Simulation summary

Pb$_2$LuTaO$_6$ (No. 146); hybrid DFT (HSE06); calculated lowest direct bandgap: 4.02 eV; calculated electronic band gap E$_g$ with SOC included: 3.69 eV
ZrSe$_5$ (No. 63); optB86b-vdW; interlayer sliding barrier: 3.25 meV Å⁻²; interlayer slip barrier (harder-to-shear interface if there are two): 3.25 meV Å⁻²